Crystal & Symmetry & Method & Remark & Result & observed \\
\hline
triclinic Bi6Cu5O12 & No. 2 & DFT (PBEsol) & - & largest atomic moment 0.54 μB; magnetisation 0.00 T; lead of parallel spins over the best other order -4 meV per magnetic atom & - \\
CoGe2 & I4/mcm & r2SCAN meta-GGA & the magnetic order is undecided & largest atomic moment 0.28 μB; magnetisation 0.00 T; size of the spin polarisation at Fermi level 0.00 %; lead of parallel spins over the best other order -1 meV per magnetic atom & - \\
orthorhombic FeRu2Al3 & No. 65 & r2SCAN meta-GGA & - & largest atomic moment 2.44 μB; magnetisation 0.00 T; size of the spin polarisation at Fermi level 0.00 %; lead of parallel spins over the best other order -19 meV per magnetic atom & - \\
orthorhombic V3Mn4Al & No. 47 & r2SCAN meta-GGA & - & largest atomic moment 3.00 μB; magnetisation 0.44 T; size of the spin polarisation at Fermi level 58 % & - \\
orthorhombic ScCoSi & No. 62 & r2SCAN meta-GGA & - & largest atomic moment 0.63 μB; magnetisation 0.00 T; size of the spin polarisation at Fermi level 0.00 %; lead of parallel spins over the best other order -8 meV per magnetic atom & - \\
monoclinic WMo2O8 & No. 12 & r²SCAN+U+rVV10 & the magnetic order is undecided & largest atomic moment 0.75 μB; magnetisation 0.16 T & - \\
rhombohedral dihafnium nitride & No. 166 & r2SCAN meta-GGA & - & largest atomic moment 0.08 μB; magnetisation 0.00 T; size of the spin polarisation at Fermi level 0.00 %; lead of parallel spins over the best other order -5 meV per magnetic atom & - \\
orthorhombic YFeB4 & No. 55 & r2SCAN meta-GGA & the magnetic order is undecided & largest atomic moment 1.62 μB; magnetisation 0.00 T; size of the spin polarisation at Fermi level 0.00 %; lead of parallel spins over the best other order 0.0 meV per magnetic atom & - \\
LaYbNiN & Cmcm & r2SCAN meta-GGA & the magnetic order is undecided & largest atomic moment 0.32 μB; magnetisation 0.00 T; size of the spin polarisation at Fermi level 0.00 %; lead of parallel spins over the best other order -2 meV per magnetic atom & - \\
tetragonal Fe4CoAs4 & No. 87 & r2SCAN meta-GGA & - & largest atomic moment 2.55 μB; magnetisation 1.01 T; size of the spin polarisation at Fermi level 28 %; lead of parallel spins over the best other order 11 meV per magnetic atom & - \\
alpha-gadolinium sesquisulfide & - & r2SCAN meta-GGA & the magnetic order is undecided & largest atomic moment 6.99 μB; magnetisation 0.00 T; lead of parallel spins over the best other order -2 meV per magnetic atom & - \\
orthorhombic CaMn3Si2O8 & No. 31 & r²SCAN+U & - & largest atomic moment 4.26 μB; magnetisation 0.00 T; lead of parallel spins over the best other order -15 meV per magnetic atom & - \\
monoclinic gadolinium oxyorthosilicate & No. 14 & r2SCAN meta-GGA & the magnetic order is undecided & largest atomic moment 6.87 μB; magnetisation 0.00 T; lead of parallel spins over the best other order -2 meV per magnetic atom & - \\
MnO & I-4m2 & r2SCAN meta-GGA & - & largest atomic moment 3.86 μB; magnetisation 0.00 T; lead of parallel spins over the best other order -277 meV per magnetic atom & MnO (Fm-3m): ordered moment = 5 μB (for Mn, neutron diffraction) \\
monoclinic U4Zr5C9 & No. 12 & r2SCAN meta-GGA & - & largest atomic moment 0.75 μB; magnetisation 0.00 T; size of the spin polarisation at Fermi level 0.00 % & - \\
tetragonal Ti2FeCo5 & No. 123 & r2SCAN meta-GGA & - & largest atomic moment 2.93 μB; magnetisation 1.01 T; size of the spin polarisation at Fermi level 24 %; lead of parallel spins over the best other order 47 meV per magnetic atom & - \\